First-principles data

CrSnF6 (R-3) by DFT (PBE) → N(E) within ~0.2 eV of E<sub>F</sub> 0.262 states/eV per atom, spin polarisation near the Fermi level -6.64 %, largest on-site spin moment 3.028 Bohr magnetons
Ga2 Hf1 (P6/mmm) by DFT (PBE) → N(E) within ~0.2 eV of E<sub>F</sub> 0.378 states/eV per atom, mean magnitude of the group velocity on the Fermi surface 6.474 10⁵ m/s, free-carrier plasma energy averaged over all directions 5.381 eV, ab-plane unscreened plasma frequency 4.185 eV, c-axis unscreened plasma energy 7.199 eV, direction-averaged ρλ 12.21 10⁻¹⁶ Ω m²
B2 thallium bromide by B3PW91 → theoretical bandgap 2.7 eV; vs observed: band gap = 2.7 eV (CsCl type, approximate)
Pt (Fm-3m) by DFT (PBE) → DOS at the Fermi level 2.139 states/eV per atom, mean magnitude of the group velocity on the Fermi surface 3.835 10⁵ m/s
Pt3 Si4 Ti1 (Pm) by DFT (PBE) → shortest Pt–X distance (X in the first shell) 2.419 angstrom, longest Pt–X distance (X = first-shell neighbor) 3.083 angstrom
Bi1 Cd1 O6 V1 (P-1) by PBE+U → m<sub>e</sub>* 0.89 m0
B1 rubidium fluoride, -3% biaxial strain in the (110) plane by GW (G0W0 from LDA) → theoretical lowest direct band-gap energy E<sub>dir</sub> 9.256 eV; vs observed: unstrained RbF (Fm-3m): band gap = 10.4 eV
ScN (scandium nitride) (P6<sub>3</sub>/mmc), -1.5% biaxial strain in the (0001) plane by optB88-vdW → hole conductivity effective mass (directional harmonic mean) 0.339 m0, elastic strain energy 6.869 meV per atom, average in-plane normal stress (+ tensile, − compressive) -5.647 GPa